LaAlBr6 in Fm-3m | PBEsol+SOC | hole mass (harmonic mean over directions): 1.325 m_e | shear modulus (Hill average): 13.60 GPa | Young's modulus (Hill average): 35.90 GPa | elastic constant C11: 80.02 GPa | elastic constant C12: 9.88 GPa